Computed values

CuZn(110) on V-ended V3Si(111) (A15 structure) by r2SCAN+rVV10 => work of separation 3.71 J/m², work of adhesion (at most twice the metal's surface energy) 3.23 J/m², contact angle 0 degrees, spacing 1.69 Å
V3Pd/AlN (10-10) by r2SCAN with HSE06 band edges (remark: this method failed its lab check) => electron barrier 2.53 eV, hole barrier 3.08 eV
I-42d AgGaSe2 (110) deposited on I-42d CdGeAs2 (110) by r2SCAN+rVV10 with dielectric-dependent hybrid r2SCAN band edges (remark: not checked against measurements) => valence offset (film less substrate) -0.72 eV, conduction offset (film less substrate) 0.43 eV
film of P4_2/mnm CrO2 (110) on P6_3mc InN (11-20) by r2SCAN+rVV10 (remark: this method failed a lab check: work of separation) => work of separation 1.56 J/m²
ScNiSi/F-terminated diamond (111) by DFT-r2SCAN => interface energy -5.59 J/m²
P4_2/mnm RuIn3 (101) deposited on P2_1/m ZrS3 (001) by r2SCAN+rVV10 with HSE06 band edges => valence offset (film less substrate) 1.39 eV, conduction offset (film less substrate) -0.02 eV
R-3m AgInO2(01-12) on P42/mnm TiO2(100) by r2SCAN+rVV10 => work of separation 0.89 J/m², shortest distance across 1.85 Å, interface dipole -1.19 eV
Co (0001)/fluorite-structured CeO2 (111) by r2SCAN+rVV10 (remark: this method failed a lab check: a work of adhesion's change between two substrates) => work of separation 1.86 J/m², work of adhesion (at most twice the metal's surface energy) 1.86 J/m², contact angle 106 degrees
Ir (111)/antifluorite-structured Li2O (111) by r2SCAN+rVV10 => spacing 2.50 Å
P42/mnm MgF2(100) on Pnma CaTiO3(001) by r2SCAN+rVV10 with HSE06 band edges => valence offset (film less substrate) -2.59 eV, conduction offset (film less substrate) 3.12 eV
Re (0001)/SiO2 (110) (rutile type) by r2SCAN+rVV10 with HSE06 band edges => electron barrier 3.50 eV
film of Fm-3m InTe (100) on P4/nmm LaOF (001) by r2SCAN+rVV10 (remark: this method failed a lab check: work of separation) => work of separation 0.58 J/m²
film of Pm-3m PdCu3 (100) on Fm-3m Ir2P (100) by r2SCAN+rVV10 => work of separation 4.37 J/m², shortest distance across 2.52 Å, contact potential -0.39 eV
Si0.8125Ge0.09375Sn0.09375/Ge on Ge(001) by HSE06 + SOC => electron barrier from the first layer into the second 0.495 eV, hole barrier from the first layer into the second -0.377 eV, computed first layer's gap 0.598 eV, computed second layer's gap 0.716 eV
Pt3Zn/GaSb (001) by r2SCAN with HSE06 band edges (remark: this method failed its lab check) => electron barrier 0.33 eV, hole barrier 0.21 eV
Al2O3 with a Hf3Pt metal gate by DFT-r2SCAN (remark: a learned potential made the glass) => work function of the parted electrode 3.520 eV, unrelaxed work of separation 3.451 J/m²
film of Cmcm BaPd (010) on P-3c1 Mg4Nb2O9 (0001) by r2SCAN+rVV10 => shortest distance across 2.60 Å, interface dipole -0.21 eV
In0.0625Al0.9375Sb/In0.25Ga0.75Sb on Al0.9375Ga0.0625Sb(001) by HSE06 + SOC => electron barrier from the first layer into the second -0.663 eV, hole barrier from the first layer into the second -0.474 eV, computed first layer's gap 1.484 eV, computed second layer's gap 0.348 eV
Pmc2_1 ScAlN2 (110) [wurtzite (10-10)] deposited on Pnma Ca2SiO4 (100) by r2SCAN+rVV10 with HSE06 band edges => valence offset (film less substrate) 1.83 eV, conduction offset (film less substrate) 0.11 eV
film of Fm-3m TiC (100) on P6_3/mmc Nb4AlC3 (0001) by r2SCAN+rVV10 => work of separation 3.97 J/m², shortest distance across 2.23 Å, contact potential 0.07 eV
R-3m LaCuO2 (01-12) deposited on C2/m Ga2O3 (100) by r2SCAN+rVV10 with HSE06 band edges => valence offset (film less substrate) 1.68 eV, conduction offset (film less substrate) 1.33 eV
P-6m2 WN (10-10)/I4/mmm PbF4 (001) interface by r2SCAN+rVV10 with HSE06 band edges (remark: this method failed a lab check: a barrier's change between two metals on one substrate) => electron barrier -0.04 eV, hole barrier 3.80 eV
In0.125Al0.875P0.4375Sb0.5625/Zn0.8125Mg0.1875S0.3125Se0.0625Te0.625 on InP(110) by HSE06 + SOC => hole barrier from the first layer into the second 0.559 eV, computed first layer's gap 1.397 eV, computed second layer's gap 2.041 eV
film of P6_3/mmc MnAs (10-11) on P-3m1 HfS2 (0001) by r2SCAN+rVV10 => shortest distance across 2.38 Å, interface dipole -1.73 eV